Simulation summary

NbCo4Al (F-43m) was studied in MACE-MPA-0 (machine-learned potential) (remark: without LO-TO splitting), where its highest Γ-point phonon frequency equals 339 1/cm.